We ran HSE06 on a 2D sheet of triclinic AuCoF6 in P-1 (2L) and found that its largest spin moment on one atom is 3.150 μB. When tetragonal Fe4GaAl5 in P4/mmm is calculated with PBEsol+DMFT, the largest lasting moment of a d shell in the paramagnet is 0.648 μB, the largest instantaneous moment of a d shell is 1.752 μB and the mass enhancement of the quasiparticles is 1.712.